formula  system  method  remark  result
gas-phase dissociative electron attachment e⁻ + c-C4H3F5 → C4H2F5 (SMILES FC1[CH]C(F)(F)C1(F)F) + H⁻  parent molecule: 1,1,2,2,3-pentafluorocyclobutane  B2GP-PLYP-D3(BJ)//ωB97X-D3(BJ)  not checked against measurements  thermodynamic threshold (T = 0 K) 3.81 eV
GaN(0001), with H on three in four of the top Ga atoms  band of the Ga-H stretch of GaH bonded to three N (9 modes per cell), slab model with a cell area of 1.0 nm²  r2SCAN+rVV10  not checked against measurements; the slab has an unscreened polarization field  surface-normal component of the infrared intensity per cell 260 km/mol
InGaZnO$_4$ in the amorphous phase  O atom (bonded to 1 Ga and 2 Zn; 2.69 Å from the defect) at an O vacancy holding one H (charge +1; as H on metal; the missing O was bonded to 1 In, 1 Ga and 1 Zn; nearest metals Ga at 1.7 Å, Zn at 2.1 Å, In at 2.3 Å, Zn at 2.8 Å and Zn at 3.0 Å)  LAK on r2SCAN geometries  such values missed their lab check; a learned potential made the glass  electric quadrupole coupling constant C_Q of the O-17 nucleus 2.34 MHz
the aqueous cleavage of the Si-Si bond of Si(SiH3)F2-SiH3 (a cluster model of silicon) by HF with acetic acid  3 further explicit waters, etchant at 1 mol/L, its parts already together, associative path  B3LYP-D4/C-PCM  this method missed its lab check; rough, as its top isn't a saddle; B3LYP-D4 and ωB97M-V disagree, so the saddle may be misplaced  Gibbs free energy rise ΔG (25 °C, between the two barrier-defining points of ωB97M-V) 105.9 kJ mol⁻¹
bare RuAl(110)  Cl atom (bonded to Nb) of intact adsorbed NbCl5, coverage 1.00 per nm²  RPBE ΔSCF on r2SCAN+rVV10 geometries  not checked against measurements; at best metastable, as a reacted form is lower; a charge-transfer final state, so the main line may lie higher  Cl 2p3/2 binding energy shift relative to Cl bonded to Nb in gas-phase NbCl$_5$ (2.27 Å from its heavy neighbor), with the adsorbate-free surface's work function added -4.04 eV
Si(111) surface with each topmost Si atom bonded to one H atom  etch step (*Si)3Si• + XeF2(g) → (*Si)3SiF + XeF(g) (the dangling bond taking F from XeF2), lateral cell size: 1.15 nm²  rev-vdW-DF2//r2SCAN+rVV10  not checked against measurements; other bonds change too  reaction energy ΔE$_r$ (free reactants to adsorbed products, desorption excluded) -5.59 eV
amorphous In-Ga mixed oxide with a molar In-to-Ga ratio of 1:1  Ga atom (neighbours O at 1.79, 1.85 and 1.86 Å; nearest metal In at 2.93 Å; 1.66 Å from the defect) with the most spin in its sphere at an O vacancy (charge +1; the missing O was bonded to 2 In and 1 Ga; nearest metals Ga at 1.7 Å, In at 1.9 Å, In at 2.7 Å, Ga at 3.1 Å and Ga at 3.3 Å)  r2SCAN meta-GGA  not checked against measurements; a learned potential made the glass; this method's Ga and In couplings were 30 to 70% too small in two measured radicals; the isotropic part lacks core polarization; this form is never the stable one in HSE06  ⁶⁹Ga isotropic HFC constant 1174 MHz; ⁶⁹Ga hyperfine tensor principal component with the smallest absolute value 1112 MHz; principal ⁶⁹Ga HFCC (middle in magnitude) 1115 MHz; largest-magnitude principal component of the gallium-69 hyperfine interaction 1294 MHz
TiN(111), with a full layer of O in the places of the next N, after adsorbing 3.2 Cl per nm²  reaction HCl(g) → Cl(surface) + 1/2 H2(g), in-plane supercell area: 0.93 nm2  rev-vdW-DF2//r2SCAN+rVV10  not checked against measurements; a rebuilt layer, which a real surface needn't reach  mean energy of reaction for building up this coverage from zero -1.06 eV
vacuum-separated ZrO$_2$ (010) slab containing 4 cation planes and constructed from the non-centrosymmetric orthorhombic structure (space group Pca2_1)  polar c direction, relaxed lateral lattice parameters, as-cut area basis, both faces bare  r2SCAN+rVV10  not checked against measurements  effective coordination number in cation layer 1 from the surface, averaged over both faces 5.4; effective coordination number in cation layer 2 from the surface, averaged over both faces 6.8
amorphous In-Zn mixed oxide with a molar In-to-Zn ratio of 5:1  O atom (bonded to 3 In; 3.54 Å from the defect) at interstitial H (charge -1; as H on metal; nearest metals In at 2.0 Å, In at 2.0 Å, In at 2.7 Å, In at 3.1 Å and In at 3.2 Å)  LAK on r2SCAN geometries  such values missed their lab check; a learned potential made the glass; usually not the lowest form at this charge; includes a lasting rearrangement of the glass  electric quadrupole coupling constant C_Q of the O-17 nucleus 4.75 MHz
wurtzite AlN (0001) slab model (space group P63mc, 3 cation layers, no substrate)  bare, faces named by its polarization as cut  PBEsol on r2SCAN+rVV10 geometries  not checked against measurements; the film left that phase as it relaxed, and what it became depends on the search  slab energy in excess of the bulk crystal divided by the total area of both surfaces 1.843 J m⁻²; formation energy E$_f$ with respect to bulk wurtzite (P63mc) 638.8 meV per cation; vacuum level on the side the polarization points toward minus that on the opposite side 0.00 eV
F atom adsorbed on the clean Ru(10$\bar{1}$0) surface  coverage of 1.09 nm⁻²  r2SCAN+rVV10  -  adsorbate net charge from Bader analysis -0.65 e; change in work function on adsorption (ΔΦ) 0.32 eV; absolute value of the Hirshfeld magnetic moment on the adsorbate 0.00 Bohr magnetons